First-principles data

According to PET-OMAD-S (machine-learned potential), zinc-blende SiGe in F-43m has a Vickers hardness predicted by an empirical model of 6.993 GPa, a vL (polycrystal) of 5.922 km s⁻¹, a polycrystalline shear wave velocity of 3.427 km s⁻¹ and a Debye temperature from elastic constants of 409.1 K.
In experiments on InSb (F-43m), the Knoop hardness is 223 kgf/mm² (zincblende, 300 K), the longitudinal speed of sound is 3.59 km/s (293 K), the transverse speed of sound is 1.91 km/s (293 K) and the Debye temperature is 202 K. According to DFT-LDA, InSb-I has a Vickers hardness predicted by an empirical model of 3.436 GPa, a vL (polycrystal) of 3.632 km s⁻¹, a polycrystalline shear wave velocity of 1.977 km s⁻¹ and a Debye temperature from elastic constants of 203.2 K.
Measurements on Sn (Fd-3m) find a Debye temperature of 210 K (gray). Measurements on Sn (I41/amd) find a longitudinal speed of sound of 3.32 km/s (298 K) and a transverse speed of sound of 1670 m/s (298 K, rolled). Measurements on Sn (bct, I41/amd) find a Vickers hardness of 5 kgf/mm² (annealed). At the DFT (PBE) level, α-Sn in Fd-3m shows a Vickers hardness predicted by an empirical model of 3.096 GPa, a vL (polycrystal) of 3.433 km s⁻¹, a polycrystalline shear wave velocity of 1.956 km s⁻¹ and a Debye temperature from elastic constants of 194.6 K.
At the DFT-LDA level, ordered InSb0.75P0.25 in P-43m shows a Vickers hardness predicted by an empirical model of 3.550 GPa, a vL (polycrystal) of 3.804 km s⁻¹, a polycrystalline shear wave velocity of 2.031 km s⁻¹ and a Debye temperature from elastic constants of 214.7 K.
According to PET-MAD-S 1.6 (machine-learned potential), Ge5C3 in P-43m has a Vickers hardness predicted by an empirical model of 14.33 GPa, a vL (polycrystal) of 6.647 km s⁻¹, a polycrystalline shear wave velocity of 4.054 km s⁻¹ and a Debye temperature from elastic constants of 548.6 K.
Measurements on GaSb (F-43m) find a Knoop hardness of 448 kgf/mm² (single crystal), a longitudinal speed of sound of 4.3 km/s, a transverse speed of sound of 2.52 km/s and a Debye temperature of 266 K (zincblende, 300 K). At the PET-OMat-S (machine-learned potential) level, zinc-blende GaSb in F-43m shows a Vickers hardness predicted by an empirical model of 4.543 GPa, a vL (polycrystal) of 4.024 km s⁻¹, a polycrystalline shear wave velocity of 2.383 km s⁻¹ and a Debye temperature from elastic constants of 252.9 K.
In the lab, Ge (Fd-3m) shows a Knoop hardness of 780 kgf/mm² (diamond, 300 K), a longitudinal speed of sound of 5400 m/s, a transverse speed of sound of 3.1 km/s (293 K) and a Debye temperature of 360 K (diamond, mean value). According to Tersoff (force field), diamond-cubic Ge in Fd-3m has a Vickers hardness predicted by an empirical model of 8.765 GPa, a vL (polycrystal) of 5.361 km s⁻¹, a polycrystalline shear wave velocity of 3.300 km s⁻¹ and a Debye temperature from elastic constants of 383.3 K.
According to DFT-LDA, ordered Sn0.5Ge0.5 in F-43m has a Vickers hardness predicted by an empirical model of 5.585 GPa, a vL (polycrystal) of 4.245 km s⁻¹, a polycrystalline shear wave velocity of 2.519 km s⁻¹ and a Debye temperature from elastic constants of 276.0 K.